Calculated properties

| Compound | Symmetry | Method | Remark | net magnetization [μB per atom] |
|---|---|---|---|---|
| Ba10As2Se7 | P21/c | r²SCAN | - | 0.00 |
| ordered In0.875Ga0.125P | F-43m | r²SCAN+rVV10 | - | 0.00 |
| Ca10Ti9H4O26 | Pm | r²SCAN+U | - | 0.00 |
| KTi12Sn2Bi4Sb8 | Pmm2 | r²SCAN+rVV10 | - | 0.00 |
| HfMnSi | P-62m | r²SCAN | - | 0.88 |
| Ti10O9 | C2/m | r²SCAN | the magnetic order is undecided | 0.04 |
| TiCoRu2B (titanium cobalt ruthenium boride) | P4/mbm | r²SCAN | - | 0.37 |
| gallium vanadate (GaVO4) | P42/nmc | r²SCAN | - | 0.00 |
| Ni3In2Sn | P-6m2 | r²SCAN | - | 0.00 |
| Rb2LaCo4Ge4 (rubidium lanthanum cobalt germanide) | I4/mmm | r²SCAN+rVV10 | - | 0.00 |
| Ti3Ta2Re4Pd | P4/mmm | r²SCAN | - | 0.00 |
| RbKLi2O2 | Pcca | r²SCAN+rVV10 | - | 0.00 |
| NiPd3Cu2In2 | Fmmm | r²SCAN | - | 0.00 |
| CsY10O10 | I4/mmm | r²SCAN+rVV10 | the magnetic order is undecided | 0.03 |
| vanadium digermanide (VGe2) | I4/mmm | r²SCAN | - | 0.00 |
| BeTe | P63mc | r²SCAN | - | 0.00 |
| GaHf6N3 (gallium hafnium nitride) | P21/m | r²SCAN | - | 0.00 |
| Si3O3N2 | Ima2 | r²SCAN | - | 0.00 |
| SrLaMnAlO6 | F-43m | GGA-PBEsol | - | 0.00 |
| BiSbO2S | Pnma | r²SCAN+D4 | - | 0.00 |
| Cu5Hg2BeGe2Te10 | C2 | r²SCAN | - | 0.00 |
| HfZr3O8 | P-1 | r²SCAN | - | 0.00 |
| Ca2V3O8 (calcium vanadium oxide) | C2/m | HSE | the magnetic order is undecided | 0.23 |
| Pb2Ni2O7 (lead nickel oxide) | Fd-3m | r²SCAN | - | 0.18 |
| barium digermanate (BaGe2O5) | Cmce | HSE | - | 0.00 |
| Ba3AlO3NH2 | Pnma | r²SCAN+rVV10 | - | 0.00 |
| CuBe3AlO5 (copper beryllium aluminum oxide) | R-3m | r²SCAN+U | - | 0.00 |
| La2IrTe (lanthanum iridium telluride) | R-3m | r²SCAN+rVV10 | - | 0.00 |
| Hf4Nb6CdSn4C8 | P2/m | r²SCAN | - | 0.00 |
| KGa2TiSbO8 | P42/m | r²SCAN | - | 0.00 |
| ordered MoTe1.5Se0.5 | R3m | r²SCAN+rVV10 | - | 0.00 |
| Ta3Pt | P4/nmm | revTPSS | - | 0.00 |